Calculated properties

formula, space group, system, method, remark, quadrupole coupling eQVzz/h of ⁹¹Zr [MHz], field-gradient asymmetry η, net spin on the atom (in its Voronoi cell) [electrons], net s spin on the atom (in its PAW sphere) [electrons], net d spin on the atom (in its PAW sphere) [electrons]
monoclinic ZrO2, P21/c, "Ca on Zr's site next to Si on Zr's site, charge -1, spin 1/2, about C1 symmetry, nucleus: Zr with 7 O at 2.07 to 2.28 Å, 2.18 Å from the atom with the most spin", HSE06, this charge is never the stable one, 13.8, 0.59, -0.001, -0.001, -0.002